Simulation summary

When the (10-10) surface of CsMgBr3 in P63/mmc (19.6 Å film) is calculated with MS-PBEl, the CBM depth below vacuum is 0.98 eV.
When FeCo<sub>11</sub>Ni<sub>3</sub>Cu<sub>3</sub> in No. 8 (near configuration) is calculated with HISS (remark: doubtful: it includes the strain energy of another functional's geometry), the energy of the pair relative to the two isolated defects is -1.291 eV.
We ran HSE03 on the (010) surface of SrTlO2Br in P21/m (6.5 Å film) and found that its ionization energy is 6.06 eV.
When In<sub>2</sub>Al<sub>3</sub>P<sub>3</sub>As<sub>2</sub>(010) in No. 8 (6.1 Å thick layer) is calculated with hybrid DFT (HSE06), the mean distance to the closest neighbouring atom is 2.409 Å, the height difference between the highest and lowest nuclei in the film is 4.771 Å and the shortest nearest-neighbor distance is 2.319 Å.
When Ti<sub>8</sub>C<sub>3</sub>N<sub>2</sub>(110) in No. 12 (5.1 Å thick layer) is calculated with DFT (LDA), the density of states within about 0.2 eV of the Fermi energy is 1.211 states/eV per atom.
We ran DFT (LDA) on Mn4Pd5Ag in P4/mmm (remark: not the ground state) and found that its density of states within about 0.4 eV of the Fermi energy is 0.500 states/eV per atom, its spin polarization around the Fermi energy is -29.01 % and its largest atomic spin magnetic moment is 3.861 Bohr magnetons.
When the I<sub>S</sub> defect (site 3 of 3) in mohite (dicopper tin trisulfide) (site fraction 1/18) is calculated with r2SCAN+D3(BJ)-ATM, the substitution energy E<sub>sub</sub> is 1.02 eV.
We ran AM05 on the (100) surface of Na2HgSnSe4 in I-4 (16.8 Å film) and found that its ionization energy is 5.44 eV.
We ran DFT (PBEsol) on the neutral Zr<sub>Zn</sub> defect in ZrNi<sub>2</sub>Zn<sub>3</sub> in No. 191 (cell size N<sub>atoms</sub> = 36) and found that its density of states within about 0.4 eV of the Fermi energy is 0.562 states/eV per atom.
When delta-yttrium(II) hydride in No. 225 is calculated with DFT (PBEsol) (remark: doubtful), the a-axis length is 5.153 Å and the mean distance to the closest neighbouring atom is 2.231 Å. As measured, YH2 (Fm-3m) has a = 5.199 Å (fluorite type).
When the Ga<sub>Cu</sub> defect in Cu<sub>2</sub>Al<sub>3</sub> in No. 164 (site fraction 1/12) is calculated with r2SCAN+SOC, the density of states within about 0.4 eV of the Fermi energy is 0.264 states/eV per atom.
When the Re<sub>W</sub> defect (6-fold site) in HfW<sub>2</sub> in No. 194 (site fraction 1/24) is calculated with hybrid DFT (HSE06), the density of states within about 0.4 eV of the Fermi energy is 0.358 states/eV per atom.